formula, space group, theory, result
RhLiNa2H6, P-3m1, DFT-r2SCAN, unit-cell parameter a 5.184 Å; unit-cell parameter c 4.948 Å; density 2.334 g/cm^3; average distance from each atom to its closest neighbor 1.839 Å; avg. distance from Na to its 9 NNs 2.535 Å
SrCaAuAs, F-43m, DFT-r2SCAN, direction-averaged hole mass mh (harmonic mean) 0.147 m_e
ScLa2SbTe6, Cm, r2SCAN+D3(BJ)-ATM, ΔHf -1.24 eV/atom
SnSrCs2Te4, I-42m, HSE12s, lowest zone-center optical phonon frequency (negative if imaginary) 41.53 1/cm